DFT results

rock-salt PbSe in Fm-3m was studied in SCAN (remark: too near zero to be told from an imaginary frequency), where its TO phonon frequency at Γ equals 14.9 cm-1. Measurements on PbSe (Fm-3m) find a zone-centre TO phonon of 44 cm⁻¹ (NaCl type, 77 K).
Within B3LYP, scheelite-type strontium molybdate in I4_1/a (remark: the highest polar mode's) is found to have a TO phonon frequency at Γ of 810 cm-1.
Within r2SCANh, zinc blende gallium phosphide in F-43m is found to have a TO phonon frequency at Γ of 364 cm-1. When it is measured, the zone-centre TO phonon is 366 cm⁻¹ (300 K, Raman).
Within B3LYP, rock salt sodium chloride in Fm-3m is found to have a TO phonon frequency at Γ of 148 cm-1. Measurements on NaCl (Fm-3m) find a zone-centre TO phonon of 165 cm⁻¹ (rock salt).
gamma-copper(I) bromide was studied in r2SCAN+D3, where its TO phonon frequency at Γ equals 141 cm-1. When it is measured, the zone-centre TO phonon is 125 cm⁻¹ (zincblende).
Within vdW-DF-cx, zinc blende copper(I) iodide is found to have a TO phonon frequency at Γ of 139 cm-1. When CuI (F-43m) is measured, the zone-centre TO phonon is 133 cm⁻¹ (zincblende, 40 K).
zinc blende copper(I) chloride in F-43m was studied in DFT (PBEsol), where its TO phonon frequency at Γ equals 168 cm-1. In the lab, it shows a zone-centre TO phonon of 158 cm⁻¹ (zincblende, 40 K).
zircon-type neodymium vanadate was studied in revPBE+D3 (remark: the highest polar mode's), where its TO phonon frequency at Γ equals 791 cm-1.